First-principles data

r2SCAN gives IrO$_{3}$ [#227] a formation energy per atom of -0.5 eV per atom.
HSE06 predicts that MoB$_{2}$O$_{6}$ [#5] has a calculated min. direct gap of 4.30 eV.
r2SCAN predicts that RuIrSn6 [C2221] has a calculated energy gap of 0.0 eV.
r2SCAN gives Y4Fe3CoB4 [P-42m] (remark: the magnetic order is undecided) a largest site-resolved magnetic moment of 1.86 μ_B, a saturation magnetic polarisation J$_{s}$ of 0.31 T, a magnitude of the spin polarisation P at the Fermi energy of 29 % and a magnetic energy difference ΔE = E$_{other}$ − E$_{FM}$ (lowest-energy other order) of 0.0 meV per magnetic atom.
r2SCAN gives trigonal BiIr₂O₆ [P3̄1m] an energy gain ΔE of the lowest spin order identified, collinear or noncollinear, vs. the candidate's own order of 0.0 meV per magnetic atom, an energy gain of noncollinear order at fixed geometry of 0.0 meV per magnetic atom, a noncollinear stabilization energy relative to the most stable collinear configuration of 0.0 meV per magnetic atom, a stabilisation energy of non-coplanar magnetic order with respect to the lowest-energy planar or collinear order of 0.0 meV per magnetic atom, a ΔE = E(FM) − E(lowest order, noncollinear included) of 24 meV per magnetic atom and a magnetisation μ₀M with spins free to rotate of 0.00 T.
r2SCAN+U predicts that FeZrO$_{4}$ [#15] has a total magnetic moment per atom of 0.0 μ_B/atom.
r2SCAN predicts that VMoC [#31] has a formation energy per atom of -0.4 eV per atom.
r2SCAN predicts that In$_{2}$Ga$_{4}$O$_{9}$ [#165] has a total magnetic moment per atom of 0.0 μ_B/atom.